- Si3N4 (silicon nitride) (space group P63/m), β-Si3N4 type, under purely uniaxial compressive stress along [10-10]: RPBE (remark: not checked against measurements) ideal compressive strength σc (first local maximum in true stress) 28.5 GPa, compressive engineering strain at peak stress 12 %
- (Zn, Ta) co-doped layered hexagonal GaN with 4.17% Zn and 2.08% Ta on the cation sites, layers held flat, cell and ions relaxed to zero stress, single Ga45Zn2TaN48 SQS cell: r2SCAN meta-GGA (remark: the same calculation in HSE06 missed its lab check) calculated VBM–CBM gap (counting any defect levels) 1.80 eV
- initially bare monoclinic ZrO2(-111), after adsorbing 3.0 HCl per nm², 1.33 nm² cell: r²SCAN+rVV10 vacuum level offset between the modified and unmodified surfaces (modified minus unmodified), referenced to the bulk-like region of the slab 0.54 eV
- InGaZnO4 with an amorphous structure, O atom (bonded to 2 In and 2 Ga; 2.56 Å from the defect) at an O vacancy (charge +2; the missing O was bonded to 1 In, 2 Ga and 1 Zn; nearest metals Ga at 2.2 Å, Ga at 2.2 Å, In at 2.3 Å, Zn at 2.7 Å and In at 3.3 Å): r2SCAN meta-GGA (remark: not checked against measurements; a learned potential made the glass; without the cell's charged background, about 0.2 eV higher per unit of positive charge; with the core hole its sign may differ) initial-state O 1s core-level shift (CLS) from the mean O binding energy in the defect-free film 0.29 eV, change in the atom's initial-state O 1s binding energy on introducing the defect 0.10 eV
- gaseous Rh(NMe2)⁺, cation of: (dimethylamido)rhodium: ωB97M-V//ωB97X-D3(BJ) (remark: a ground state's spin is unsure) multiplicity of the electronic ground state 4
- gaseous SnF2⁺, doublet, cation of: tin difluoride: ωB97X-D3(BJ) harmonic vibrational frequency of mode 1 of 3 (ascending order) 141 1/cm, harmonic vibrational frequency of mode 2 of 3 (ascending order) 652 1/cm, harmonic vibrational frequency of mode 3 of 3 (ascending order) 678 1/cm
- a single Pt adatom on Mo(110): GGA-PBEsol (remark: the same calculation in r2SCAN+rVV10 missed its lab check on metal adatoms) ΔE_ads from the free atom (negative = exothermic) -6.913 eV
- water attack on cluster-modeled SiGe (GeH(SiH3)(OH)-SiH3) with Ge-Si bond rupture in aqueous solution, direct reaction in pure water with 3 more waters included explicitly, no intermediate adduct: r²SCAN-D4/SMD//B3LYP-D4 (remark: this method missed its lab check; ωB97M-V's barriers for Ge and SiGe are far above those from measured etch rates) effective activation Gibbs energy at 25 °C (maximum rise above the lowest preceding minimum, reactants included) 159.8 kJ mol⁻¹, base-10 logarithm of the per-bond Eyring rate (s⁻¹) in neat water at 25 °C -15.2
- the gas-phase dissociative electron attachment e⁻ + ZnMe(SiCl3) → Zn(SiCl3)⁻ + CH3: ωB97M-V//ωB97X-D3(BJ) (remark: not checked against measurements) thermodynamic threshold energy at 0 K 0.61 eV
- tetragonal (P42/nmc) Hf0.5Zr0.5O2 with Ce on 6.25% of the cation sites, clamped to the polar phase's (001) plane at -2% biaxial strain, in its own lowest orientation, one quasi-random Hf15Zr15Ce2O64 cell: r²SCAN+rVV10 (remark: not checked against measurements) one third of the trace of the optical dielectric tensor 5.10
- (2×1)-reconstructed Si0.5Ge0.5(100) with each dimer atom capped by a single H, Si atom (in F2Si; bonded to 2 F, and to Si and Ge of the surface) of reacted SiF2 (inserted into a surface Ge-Si bond), adsorbed at an areal density of 0.82/nm²: HSE06 ΔSCF on r²SCAN+rVV10 geometries (remark: not checked against measurements; one random arrangement of the alloy; other products may be lower) silicon 2p3/2 core-electron binding energy shift (ΔCEBE) from Si bonded to 2 F in gaseous SiF2 -4.01 eV
- 4H-type CaTiO3, sp. gr. P31c, zero applied stress: r²SCAN+rVV10 (remark: not checked against measurements; the 4H hexagonal cell's phonons weren't tested) smallest unit cell dimension 5.453 Å, second-longest unit-cell edge 5.453 Å, longest unit-cell edge 9.430 Å, unit-cell volume per formula unit (V/Z) 60.71 Å^3, greatest distance of any atom from its ideal site 0.89 Å
- amorphous SiO2 with 4.1 F per nm², Hf atom (bonded to 4 Cl, and to F of the surface) of intact adsorbed HfCl4, coverage 0.69 per nm²: HSE06 ΔSCF on r²SCAN+rVV10 geometries (remark: its lab check passed, but had no case like this; one small patch, and a learned potential made the glass; the surface is metastable, as it has a lower form; its calibration, in a metal, may not carry over; less sure for a transition metal in a compound) EB(Hf 4f7/2) (adsorbate-free surface E_vac = 0, calibrated to one experimental line) 23.65 eV
- the aqueous cleavage of the Si-Ge bond of Si(GeH3)(OH)2-GeH3 (a cluster model of SiGe) by NH3, 3 further explicit waters, etchant at 1 mol/L, associative path: ωB97M-V/SMD//B3LYP-D4 (remark: this method missed its lab check) ΔG of the reactant complex vs. separated reactants (25 °C) 21.5 kJ mol⁻¹, activation free energy from the separated reactants to the first transition state (Si–N bond formation) at 25 °C 45.9 kJ mol⁻¹, relative free energy ΔG of the adduct IM1 at 25 °C (separated reactants taken as zero) 42.6 kJ mol⁻¹, Gibbs free energy change at 25 °C from the separated reactants to the second intermediate, with the bond broken and a new group bonded to the central atom 68.3 kJ mol⁻¹, ΔG(separated reactants → H-transfer TS3) at 25 °C 74.4 kJ mol⁻¹, relative free energy of the product complex (PC) at 25 °C, with the sum of the isolated reactants set to zero -34.9 kJ mol⁻¹
- fluorine-on-oxygen substitutional defect in amorphous indium-gallium-zinc oxide (In:Ga:Zn molar ratio of 1:1:4), O site with Ga–O = 1.84 Å, Zn–O = 1.99, 2.25 Å and In–O = 2.18 Å before defect formation: HISS (remark: a learned potential made the glass; not checked against measurements; one site in one model) incorporation energy of ½F2 into the O vacancy (initial charge 0, final charge +1, Fermi energy at the CBM, negative if exothermic) -4.53 eV, incorporation energy of ½F2 into the O vacancy (initial charge +2, final charge +1, Fermi energy at the CBM, negative if exothermic) -5.48 eV
- 2H-WS2 (space group P63/mmc), Gd on W's site: HSE06 + a hydrogenic model with r²SCAN's band mass (remark: the carriers may be the host's own; not converged with the cell's size; not checked against measurements; 4f levels left out) acceptor ionization energy (0/1-) 0.09 eV, E_CBM - E(0/1-) 1.50 eV
- bcc Mo(110) / about 7 Å of melt-quenched MoO2 / hcp Ru(0001) junction, the lowest in energy of 3 small samples, listed from the bottom up, matched at 14:15 surface cells, strained by up to 1.4%, each crystal's close-packed rows turned from the last one's by 11°: LDA + Landauer transport (remark: the same calculation in r2SCAN missed its lab check on sharp joins of pure metals; a learned potential made the glass; the film has reacted with the leads; its magnetic state is unsure) RA_↑ 9.31 fΩ m², AR_↓ 9.31 fΩ m²
- H-terminated Si(001)-2×1 (except at the reaction site), reaction CH2CH(CH3)2* → H* + CH2C(CH3)2(g) (β-hydride elimination; the group's β H atom goes to the Si atom that bore the alkyl) at the two atoms of one dimer (Si-CH2CH(CH3)2 and Si-H), computational cell spanning 2.36 nm^2: HSE06-D3(BJ)//r²SCAN+rVV10 with a CCSD(T) cluster correction (remark: not checked against measurements) reaction barrier 3.17 eV, back-reaction barrier from the surface-bound products 1.92 eV
- m-Hf0.5Zr0.5O2 (100) slab in vacuum (P21/c, 6 cation layers), alternating Hf and Zr planes, 2 O per surface per 27 Å² cell replaced by 2 F each: r²SCAN+rVV10 (remark: not checked against measurements) average bond length d_avg in cation layer 1 from the surface (mean of both sides of the slab) 2.110 Å, average bond length d_avg in cation layer 2 from the surface (mean of both sides of the slab) 2.147 Å, average bond length d_avg in cation layer 3 from the surface (mean of both sides of the slab) 2.133 Å
- gaseous Nb(OH)3, name: trihydroxoniobium: ωB97X-D3(BJ) (remark: a ground state's spin is unsure) zero-point vibrational energy (ZPVE) 1.014 eV, lowest harmonic wavenumber ν̃_min 98 1/cm, maximum harmonic vibrational wavenumber 4011 1/cm
- β-Ga2O3 (space group C2/m), vacancy of Ga, on the Ga site with 4 O neighbours at a mean 1.84 Å, net spin 1 μB at charge -2 and 0 μB at charge -3, in a metastable form at charge -3: HISS (remark: one charge is never the lowest (negative U); an unsure charge correction; such values missed their lab check) emission bandwidth at 0 K for electron capture by a center of charge -2 0.60 eV
- an isolated pair of neutral O and Na atoms, lowest electronic state found, relative to the separate atoms: scalar-relativistic ωB97M-V (remark: not checked against measurements) interatomic potential at 1.3 Å 4.141 eV, interatomic potential at 1.4 Å 1.374 eV, interatomic potential at 1.5 Å -0.376 eV, interatomic potential at 1.6 Å -1.443 eV
- Ti (titanium) (space group P63/mmc), oxygen atoms inserted at random interstitial positions, concentration of 12.0 per 100 host sites, no thermal vibrations, isotropic average: PBEsol + Kubo-Greenwood (remark: not checked against measurements) electrical resistivity in the T → 0 limit 107 μΩ cm, concentration-normalised residual resistivity of the defects 8.9 μΩ cm per % of sites
- gas-phase ion-pair formation e⁻ + TeMe(NCO) → Te(NCO)⁻ + CH3⁺ + e⁻: ωB97M-V//ωB97X-D3(BJ) (remark: not checked against measurements) thermodynamic threshold energy at 0 K 9.51 eV
- ferroelectric Pca2_1 Hf0.5Zr0.5O2(001) film sandwiched between Mo(110) electrodes under short-circuit conditions, 8 cation planes thick, ordered alloy, bcc Mo strained to fit the film, abrupt single-domain model, polarization counted from cubic fluorite, at the interface that the polarization points away from: r²SCAN+rVV10 (remark: not checked against measurements) film–electrode spacing, measured from the outermost cations to the first electrode plane 2.78 Å, first-layer buckling of the electrode 0.27 Å, areal Bader charge density of the nearer half of the electrode 3.03 e/nm², avg. Bader charge, outermost film O -1.24 e, furthest extent of the film's oxygen beyond its last cation layer towards the electrode 1.47 Å
- Ru (ruthenium metal) (space group P63/mmc), Mo impurity on the (0001) surface, close-packed B step with a triangular microfacet, on unreconstructed stepped (01-19) with terraces averaging 10.5 Å wide between alternating A- and B-type steps, one Mo atom every 8.1 Å along the step direction, adsorbed in a terrace fcc hollow: GGA-PBEsol Δz above the unrelaxed top layer of the terrace 1.67 Å, d_min(Mo-Ru) 2.32 Å
- HfO2 (polar orthorhombic, No. 29) doped with La and Ta on 6.25% and 6.25% of the cation sites respectively, one Hf28La2Ta2O64 quasi-random supercell as a single-domain (001) film, equibiaxial strain of +2%, Voigt axes set with 1 on the long axis and 3 on the polarization vector counted from the fluorite structure: GGA-PBEsol (remark: not checked against measurements) second-order elastic constant C11 203 GPa, second-order elastic constant C22 344 GPa, second-order elastic constant C33 331 GPa, second-order elastic constant C23 105 GPa, second-order elastic constant C13 58 GPa, second-order elastic constant C12 62 GPa
- 4H-silicon carbide, P(Si)–F(i) pair, 4H, q = 0, Si site (4 × C at 1.88–1.89 Å): r2SCAN meta-GGA Bader atomic charge at a single C site (distance to defect centre: 2.8 Å) -2.67 e, Bader atomic charge at a single C site (distance to defect centre: 2.9 Å) -2.48 e, Bader atomic charge at a single Si site (distance to defect centre: 3.1 Å) 2.75 e, average partial charge from Bader analysis of 2 carbon atoms 3.3 Å away from the defect center -2.69 e, Bader atomic charge at a single Si site (distance to defect centre: 4.0 Å) 2.73 e
- an N vacancy near the interface of Al2O3 on GaN(0001), 1.5 Å into the GaN from interface 1, the Ga face, (0001), of GaN against Al2O3, at a site bonded to 4 Ga: HSE06 hybrid DFT (remark: one site in one model; one charge is only metastable; not converged with the cell's size; this method missed its lab check) Fermi level above the amorphous Al2O3 VBM at which charge states -1 and -3 have equal formation energy 4.50 eV, E_CBM(a-Al2O3) − ε(-1/-3) 0.94 eV, -2/-3 CTL relative to the GaN VBM 4.05 eV, trap depth below the GaN conduction band edge, -2/-3 transition -0.84 eV, Fermi level above the amorphous Al2O3 VBM at which charge states -2 and -3 have equal formation energy 4.47 eV, E_CBM(a-Al2O3) − ε(-2/-3) 0.97 eV
- A-type lanthana, V(O)-mediated C(O) diffusion, path: the lowest for long-range travel within one plane, charge 0: r2SCAN meta-GGA (remark: a rival form or path lies close; not checked against measurements) lowest principal component of the activation elastic dipole tensor, transition state minus the orientation average of the ground state (positive if the crystal expands) -9.4 eV, middle eigenvalue of ΔP = P_saddle − ⟨P_ground state⟩, with ⟨ ⟩ the average over orientations (positive for lattice expansion) -1.1 eV, largest eigenvalue of ΔPij = Pij(saddle) − ⟨Pij(ground state)⟩ averaged over orientations (positive for lattice expansion) 2.2 eV
- S-loss channel forming WF4⁻ in DEA to gaseous WSF4: ωB97M-V//ωB97X-D3(BJ) (remark: not checked against measurements) thermodynamic threshold energy at 0 K 2.59 eV
- gas-phase reaction Mo(NtBu)2(StBu)2 + H2 → Mo(NtBu)2H(StBu) + tBuSH: transition-state theory on PBE0-D3(BJ) (remark: not checked against measurements) log10(k_obs/s⁻¹) under pseudo-first-order conditions, 100 Pa co-reactant, 200 °C -9.2, log10(k_obs/s⁻¹) under pseudo-first-order conditions, 100 Pa co-reactant, 300 °C -6.9, log10(k_obs/s⁻¹) under pseudo-first-order conditions, 100 Pa co-reactant, 400 °C -5.2